DFT results

According to r²SCAN, Al3InZn4Ca2 in P-4m2 has an unscreened Drude plasma energy of 6.10 eV, a lowest principal unscreened plasma frequency of 5.87 eV, an energy of the lowest plasmon mode of 12.69 eV, a percentage of solar radiation absorbed by an opaque slab of 37 %, a visible light transmission (VLT) through a 10 nm film of 20 % and a width of the hyperbolic region of 0.00 eV.
At the r²SCAN level, In3Y2Ba in P4/mmm shows an unscreened Drude plasma energy of 3.59 eV, a lowest principal unscreened plasma frequency of 2.13 eV, an energy of the lowest plasmon mode of 11.30 eV, a plasmonic FOM (−Re ε/Im ε) at 633 nm of 0.11, a percentage of solar radiation absorbed by an opaque slab of 42 % and a visible light transmission (VLT) through a 10 nm film of 24 %.
At the r²SCAN level, HfZrPd2Cu2Al2 in P-4m2 shows an unscreened Drude plasma energy of 3.99 eV, an energy of the lowest plasmon mode of 15.13 eV, a plasmonic FOM (−Re ε/Im ε) at 633 nm of 0.17, a percentage of solar radiation absorbed by an opaque slab of 48 %, a visible light transmission (VLT) through a 10 nm film of 38 % and a width of the hyperbolic region of 0.00 eV.
At the r²SCAN level, TaRh2Si in Cmcm shows an unscreened Drude plasma energy of 3.70 eV, a lowest principal unscreened plasma frequency of 3.17 eV, an energy of the lowest plasmon mode of 22.04 eV, a percentage of solar radiation absorbed by an opaque slab of 44 %, a visible light transmission (VLT) through a 10 nm film of 16 % and a width of the hyperbolic region of 0.00 eV.
According to r²SCAN, Ag2Sr2Ge in C2/c has an unscreened Drude plasma energy of 1.51 eV, a lowest principal unscreened plasma frequency of 1.20 eV, an energy of the lowest plasmon mode of 10.04 eV, a plasmonic FOM (−Re ε/Im ε) at 633 nm of 0.20, a percentage of solar radiation absorbed by an opaque slab of 44 % and a visible light transmission (VLT) through a 10 nm film of 29 %.
According to r²SCAN, In2MgCa in P4/mmm has an unscreened Drude plasma energy of 6.45 eV, a lowest principal unscreened plasma frequency of 4.54 eV, an energy of the lowest plasmon mode of 11.32 eV, a plasmonic FOM (−Re ε/Im ε) at 633 nm of 1.1, a percentage of solar radiation absorbed by an opaque slab of 27 % and a visible light transmission (VLT) through a 10 nm film of 34 %.
According to r²SCAN, Ga2Zn2Sr in I4/mmm has an unscreened Drude plasma energy of 6.06 eV, a lowest principal unscreened plasma frequency of 5.72 eV, an energy of the lowest plasmon mode of 12.31 eV, a percentage of solar radiation absorbed by an opaque slab of 39 %, a visible light transmission (VLT) through a 10 nm film of 24 % and a width of the hyperbolic region of 0.00 eV.
At the r²SCAN level, Al3Zn4La2Si in P-4m2 shows an unscreened Drude plasma energy of 3.58 eV, a lowest principal unscreened plasma frequency of 2.61 eV, an energy of the lowest plasmon mode of 13.33 eV, a plasmonic FOM (−Re ε/Im ε) at 633 nm of 0.04, a percentage of solar radiation absorbed by an opaque slab of 38 % and a visible light transmission (VLT) through a 10 nm film of 17 %.